{"formula": "Mg-substituted GaP (F-43m, 3.12% Mg occupancy on the Ga site, 7.7×10²⁰ cm⁻³)", "case": "neutral dopants in a periodic supercell, lattice constants fixed at the undoped r2SCAN values, -43m site symmetry", "xc": "r2SCAN", "remark": "not checked against measurements", "interatomic distance from Mg averaged over its first nearest neighbors (1NN) [Å]": 2.457, "Mg offset from the regular lattice position [Å]": 0.00, "mean radius R_1 of the replaced atom's first coordination shell in the dopant-free host [Å]": 2.361}